CuNbO$_3$ (Pnma) | DFT (r2SCAN) | shortest Cu–O distance 1.94 angstrom | shortest Nb–O distance 1.99 angstrom